Calculated properties

hexagonal GST225 (P-3m1) by derived from HSE06, and from the study of doping limits (r2SCAN+rVV10, against HSE06's band edges) → energy span from the hole-doping limit to the electron-doping limit -0.02 eV
GdAgTe2 (P-421m) by r2SCAN+rVV10 → elongation of the equilibrium morphology 1, ECS flatness 1.16, Wulff area fraction of the main facet family 26 %, area-weighted mean surface energy from the Wulff construction 0.61 J/m², 5 nm particle formation energy -0.916 eV atom⁻¹, sphericity of the Wulff shape 0.95